formula, system, theory, remark, result
Si(100)-(2×1) slab with one OH at the same end of every dimer in a row and one H at the opposite end, "C atom (in a molecule with no bond to the surface; bonded to H, 2 C and Hf; one of 5 alike) of intact adsorbed HfCp(NMe2)3, adsorbate coverage of 0.85 per nm²", PBEsol ΔSCF on r²SCAN+rVV10 geometries, "its lab check passed, but had no case like this; the surface is metastable, as it has a lower form", binding energy E_b of the carbon 1s level with respect to the vacuum level of the surface without adsorbates (calibrated to one measured line) 289.74 eV
uncovered (110) face of copper, "C atom (in CO; bonded to O, and to Cu of the surface) of the adsorbed product of the step CoCp(CO)2 → Co(C5H5)(CO)* + CO*, adsorbate coverage of 0.93 per nm²", RPBE ΔSCF on r²SCAN+rVV10 geometries, "its lab check passed, but had no case like this; the product may have lower forms", C 1s core-level binding energy relative to E_F (calibrated against one experimental peak) 285.94 eV
anatase TiO₂(001) hydroxylated to 4.7 terminal OH groups/nm², "C atom (bonded to 3 H and C) of intact adsorbed butanal, adsorbate coverage of 0.78 per nm²", HSE06 ΔSCF on r²SCAN+rVV10 geometries, "the real surface's full reconstruction is left out; at best metastable, as a reacted form is lower; a bond of the surface opens", binding energy E_b of the carbon 1s level with respect to the vacuum level of the surface without adsorbates (calibrated to one measured line) 290.56 eV
OH-terminated amorphous HfO₂ (6.7 OH nm⁻²), "C atom (in C9H17N2Zr; bonded to 3 H and N; C-N 1.47 Å) of the adsorbed product of the step O-H* + ZrCp(NMe2)3 → O-Zr(C5H5)(NMe2)2* + HNMe2, adsorbate coverage of 0.84 per nm²", PBEsol ΔSCF on r²SCAN+rVV10 geometries, "its lab check passed, but had no case like this; one small patch, and a learned potential made the glass; the product may have lower forms", binding energy E_b of the carbon 1s level with respect to the vacuum level of the surface without adsorbates (calibrated to one measured line) 289.98 eV